{"compound": "polar Pca2₁ HfO₂ containing La on 6.25% of cation sites together with compensating O-site vacancies on 1.56% of O sites", "system": "clamped to the polar phase's (001) plane at -3% biaxial strain, in its own lowest orientation, one quasi-random Hf30La2O63 cell", "method": "DFT-LDA", "remark": "not checked against measurements", "shortest edge of the pseudocubic cell [Å]": 4.853, "middle edge of the pseudocubic cell [Å]": 5.055, "longest edge of the pseudocubic cell [Å]": 5.272}
{"compound": "tungsten", "space_group": "No. 223", "system": "interstitial rhodium atom (Rhᵢ)", "method": "RPBE on r2SCAN geometries", "remark": "not checked against measurements", "solution energy (against bulk Rh) [eV]": 6.33}
{"compound": "excess Co atom in borophosphosilicate glass with B/Si = 3/14 and P/Si = 2/14", "system": "charge +1, mean over cells", "method": "DFT (r2SCAN)", "remark": "not checked against measurements; the glass is a bond-switching model", "barrier to migrate 10 Å from its lowest site [eV]": 1.72}
{"compound": "silicon-I", "system": "rhodium substitutional (RhSi), charge -1, no free-carrier scattering", "method": "r2SCAN + T-matrix and Boltzmann transport", "remark": "this method missed its lab check on dopants that give free carriers; rough, as its electronic state depends on the k-points; its structure depends on the supercell's size", "lattice thermal conductivity at 300 K (1e17 defects/cm³) [W/(m K)]": 162, "lattice thermal conductivity at 300 K (1e18 defects/cm³) [W/(m K)]": 148, "lattice thermal conductivity at 300 K (1e19 defects/cm³) [W/(m K)]": 106, "lattice thermal conductivity at 300 K (1e20 defects/cm³) [W/(m K)]": 46.4}
{"compound": "gaseous TiCpBr2", "system": "name: dibromo(cyclopentadienyl)titanium", "method": "binary-encounter-Bethe (BEB) theory on Hartree-Fock orbitals with an ωB97M-V threshold", "remark": "not checked against measurements; its ionization threshold is unsure", "total electron-impact ionization cross section at 8 eV [Å²]": 0.00232, "total electron-impact ionization cross section at 10 eV [Å²]": 0.166, "total electron-impact ionization cross section at 12 eV [Å²]": 1.19}
{"compound": "m-zirconia", "system": "aluminum–yttrium defect pair (AlZr–YZr), charge -1, spin 1/2, about C1 symmetry, nucleus: Zr with 7 O at 2.05 to 2.28 Å, 6.76 Å from the atom with the most spin", "method": "r2SCAN on HSE06 geometries", "remark": "this charge is never the stable one", "quadrupole coupling eQVzz/h of ⁹¹Zr [MHz]": -23.5, "net spin on the atom (in its Voronoi cell) [electrons]": 0.000}
{"compound": "GeSe glass", "system": "one Ar atom", "method": "rev-vdW-DF2 on r2SCAN+rVV10 geometries", "remark": "not checked against measurements; a learned potential made the glass; in some cells the top is approximate, as no saddle converged, or what the saddle joins is unconfirmed, or the barrier is only a lower bound for its path, or a lower path may be missing", "barrier to permeation (highest point of the easiest path through the glass, relative to the free gas, median over 5 cells) [eV]": 1.42, "barrier to diffusion (highest point of the easiest path through the glass, relative to the lowest site, median over 5 cells) [eV]": 1.35}
{"compound": "the second transition state in the aqueous cleavage of the Hf-O bond of Hf(OH)3-OHf(OH)3 (a cluster model of HfO2) by two HF", "system": "3 further explicit waters, etchant at 1 mol/L, its parts already together, a path on which the metal first binds the new group; at this point: Hf-F forms", "method": "ωB97M-V/SMD//B3LYP-D4", "Hf-O Wiberg bond order (bond to the leaving group)": 0.49, "intrinsic atomic orbital charge on the central Hf [e]": 1.77, "intrinsic atomic orbital charge on the leaving O [e]": -0.81, "Hf-F Wiberg bond order (forming bond)": 0.11}
{"compound": "CO adsorbed on the Si/Ti-terminated Ti₅Si₃(0001) surface", "method": "optB88-vdW//rev-vdW-DF2", "remark": "the same calculation in rev-vdW-DF2 missed its lab check on binding energies; the program warned about an electronic state", "harmonic free energy of adsorption at 10 Pa (200 °C) [eV]": -1.31, "harmonic free energy of adsorption at 10 Pa (300 °C) [eV]": -1.06, "harmonic free energy of adsorption at 10 Pa (400 °C) [eV]": -0.81}
{"compound": "wurtzite zinc oxide", "system": "nitrogen–lithium defect pair (N_O–Liᵢ), charge +1, spin 1/2, about Cs symmetry, nucleus: O with 4 Zn at 1.93 to 2.00 Å, 3.14 Å from the atom with the most spin", "method": "PBEsol on HSE06 geometries", "isotropic ¹⁷O hyperfine coupling a [MHz]": -10.3, "axial ¹⁷O hyperfine coupling b (A∥ = a + 2b) [MHz]": -10.1, "quadrupole coupling eQVzz/h of ¹⁷O [MHz]": 0.51, "net spin on the atom (in its Voronoi cell) [electrons]": 0.061}
{"compound": "amorphous In-Zn oxide (In:Zn = 1:5)", "system": "O atom (bonded to 4 Zn at 1.88 to 2.13 Å), defect-free, quenched sample 4", "method": "DFT (r2SCAN)", "remark": "such values missed their lab check; a learned potential made the glass", "quadrupole coupling C_Q of ¹⁷O [MHz]": 3.60, "field-gradient asymmetry η": 0.52}
{"compound": "amorphous ternary oxide containing indium and zinc in a mole ratio of 5 to 1", "system": "In atom (bonded to 5 O at 2.06 to 2.15 Å), defect-free, quenched sample 3", "method": "DFT (r2SCAN)", "remark": "such values missed their lab check, which had only other elements; a learned potential made the glass", "quadrupole coupling C_Q of ¹¹⁵In [MHz]": 241, "field-gradient asymmetry η": 0.34}